Simulation summary

samarium niobium sulfide (SmNb₄S₈) (P6₃/mmc, no. 194), (0001) slab by RPBE → adsorption energy of CO by RPBE -0.50 eV
gallium arsenide (Ga₃₈As₃₃) (P31m, no. 157), (101̄0) slab by RPBE (remark: relaxed again to a volume 9% larger than its try's) → adsorption energy of CO by RPBE -0.35 eV, adsorption energy of H2O by RPBE -0.55 eV, adsorption energy of CO less that of H2O by RPBE 0.19 eV
intermetallic TiRh₂Zn (Fm3̄m, no. 225), (110) slab by RPBE → adsorption energy of CO by RPBE -1.61 eV
Ti₃NaO₂N₂ (R3̄m, no. 166), (0001) slab, slab: large by RPBE → adsorption energy of CO by RPBE -0.43 eV
half-Heusler SnPtZr, (100) slab, slab: large by RPBE → adsorption energy of CO by RPBE -1.19 eV
tungsten chromium germanide (WCrGe) (I4/mmm, no. 139), (001) slab, slab: large by RPBE → adsorption energy of CO by RPBE -0.01 eV
Ta₂SiB₂ (Pmmn, no. 59), (001) slab, slab: large by RPBE → adsorption energy of CO by RPBE -0.44 eV
indium tin oxide (InSnO₂) (R3̄m, no. 166), (011̄5) slab by RPBE → adsorption energy of CO by RPBE -0.02 eV
intermetallic RhBi (Cmcm, no. 63), (010) slab by RPBE → adsorption energy of CO by RPBE -1.38 eV
indium telluride (In₃Te₂) (R3̄m, no. 166), (0001) slab by RPBE → adsorption energy of CO by RPBE -0.01 eV, adsorption energy of COOH by RPBE 0.53 eV, adsorption energy of CO less that of COOH by RPBE -0.54 eV
palladium boride (Pd₁₆B₃) (C2/c, no. 15) by RPBE (remark: −1.33 eV and −1.49 eV on other faces) → adsorption energy of CO by RPBE -1.65 eV
intermetallic Rh₈Cu₃ (R3̄m, no. 166), (0001) slab by RPBE → adsorption energy of CO by RPBE -0.71 eV